Computed values

Within HSE, SrAuSb (No. 187) is found to have a DOS near E_F (about ±0.2 eV) of 0.108 states/eV per atom.
Within r²SCAN, IrAl2 (No. 71) (with the lattice vectors of NiAl2) is found to have a DOS near E_F (about ±0.2 eV) of 0.299 states/eV per atom and an average electron speed at the Fermi level of 5.792 10⁵ m/s.
Within HSE12, SrGa2Ge2 (No. 164) is found to have a DOS near E_F (about ±0.2 eV) of 0.075 states/eV per atom.
BeHgPb2As4 (No. 121) (with the lattice vectors of BeHgSn2As4) was studied in MGGAC, where its DOS near E_F (about ±0.2 eV) equals 0.026 states/eV per atom.
La5Ag (No. 123) (under biaxial strain of +3% in the (110) plane) was studied in vdW-DF-cx, where its DOS near E_F (about ±0.2 eV) equals 1.461 states/eV per atom, its strain energy E_s equals 8.158 meV per atom and its mean in-plane stress (negative in compression) equals 1.325 GPa.
LiPdP (No. 216) was studied in rMS-RPBEl, where its DOS near E_F (about ±0.2 eV) equals 0.518 states/eV per atom and its average electron speed at the Fermi level equals 7.290 10⁵ m/s.
Within GGA-PBEsol, Hg4SnSe5 (I4/mmm) is found to have a DOS near E_F (about ±0.2 eV) of 0.332 states/eV per atom, a G_VRH of 23.98 GPa, an E_Hill of 64.41 GPa, an elastic tensor component C11 of 101.0 GPa, an elastic tensor component C12 of 59.87 GPa and an elastic tensor component C13 of 48.53 GPa.
Within GGA-PBEsol, Ti4Zn (No. 139) (under biaxial strain of +1.2% in the (100) plane) is found to have a DOS near E_F (about ±0.2 eV) of 1.191 states/eV per atom, a strain energy E_s of 2.398 meV per atom and a mean in-plane stress (negative in compression) of 2.051 GPa.
Within LAK, MnPd2Pb (Fm-3m) (+1.2% biaxial strain in the (001) plane) is found to have a DOS near E_F (about ±0.2 eV) of 0.420 states/eV per atom, an average electron speed at the Fermi level of 7.306 10⁵ m/s, an electron spin polarization in an energy window around E_F of -8.95 %, a max. atomic spin moment m_s of 4.322 μB, a strain energy E_s of -0.346 meV per atom and a mean in-plane stress (negative in compression) of 0.293 GPa.
Within r²SCAN, Ti4CN2O (No. 10) is found to have a DOS near E_F (about ±0.2 eV) of 0.369 states/eV per atom.
Within HSE, GaAl3N3P (No. 8) (biaxially strained by +3% in the (010) plane, cell otherwise fixed) is found to have a DOS near E_F (about ±0.2 eV) of 0.025 states/eV per atom, a strain energy E_s of 24.59 meV per atom and a mean in-plane stress (negative in compression) of 9.585 GPa.
Within GGA-PBEsol, AgSbSe (No. 31) is found to have a DOS near E_F (about ±0.2 eV) of 0.342 states/eV per atom, a G_VRH of 11.39 GPa, an E_Hill of 32.30 GPa, an isotropically averaged Drude plasma energy of 3.686 eV, a direction-averaged resistivity scaling figure of merit (ρ_0λ) of 22.79 10⁻¹⁶ Ω m² and a ν_H of 0.418.
ZnY3N (No. 221) was studied in DFT-LDA, where its DOS near E_F (about ±0.2 eV) equals 0.811 states/eV per atom.
Within HSE, AgAl5 (C2/m) is found to have a DOS near E_F (about ±0.2 eV) of 0.358 states/eV per atom.
In3BN2P2 (No. 6) was studied in r²SCAN, where its DOS near E_F (about ±0.2 eV) equals 0.061 states/eV per atom.
CsKSbF6 (No. 156) was studied in MS-PBEl (remark: doubtful: it relaxed to a cell whose proportions differ from the given one's by over 8%), where its DOS near E_F (about ±0.2 eV) equals 0.516 states/eV per atom.